Compound  Symmetry  Theory  Remark  Harmonic average of the effective mass of holes over crystal directions [m_0]
ScGaInBN4  Pm  AK13  doubtful  0.840